DFT results

With r2SCAN, we obtain for CsCaCl3 (space group Cmcm, #63) an electronic contribution to the dielectric constant from r2SCAN of 2.70.

With derived from the filling of voids (a learned potential's choice of filling), we obtain for Gd2CrO6 (space group I-42m) a theoretical specific capacity for lithium insertion of 57 mAh/g.

Calculations on Bi2NbBr2 (space group I4/mmm, #139) with PBE yield a net magnetization of 0.0 Bohr magnetons per atom.

With r2SCAN, we obtain for AgCu3S2 (space group P21) a net magnetization of 0.0 Bohr magnetons per atom.

With PBE, we obtain for Na2(OH)Br (space group P21/m, #11) a density of 2.26 g/cm³ and a crystal binding energy relative to isolated atoms of 3.19 eV/atom.

Calculations on TlYSe4 (space group P4/nbm, #125) with r2SCAN yield a net magnetization of 0.0 Bohr magnetons per atom.

With PBE, we obtain for Mn3IrSi (space group P213) (no spin) a density of 10.55 g/cm³, a crystal binding energy relative to isolated atoms of 4.79 eV/atom and a density of states at the Fermi level of 2.13 per eV per atom.

Calculations on KCuP (space group P63/mmc, #194) with r²SCAN+rVV10 yield a density of 3.33 g/cm³, a crystal binding energy relative to isolated atoms of 3.18 eV/atom and a density of states at the Fermi level of 0.65 per eV per atom.